1. Al3P2As [P3m1]: GGA-PBEsol static ε_r 10.9
2. tetragonal Cu5FBr4 [I4/mmm], at 3 GPa: r²SCAN (remark: doubtful) length of lattice vector a 8.429 angstrom, c 5.023 angstrom, average nearest-neighbor distance ⟨d_NN⟩ 2.344 angstrom, minimum distance from Br to its nearest neighbors 2.463 angstrom, longest center-to-vertex distance in the Br coordination polyhedron 2.652 angstrom